Calculated properties

Formula & System & Theory & Remark & Energy relative to 2 perovskite CaZrO3 + 1 rock-salt CaO [meV per formula unit] \\
\hline
Ca$_{3}$Zr$_{2}$O$_{7}$ member of the Ruddlesden-Popper homologous series & no external stress & r2SCAN+rVV10 & not checked against measurements & 286.8 \\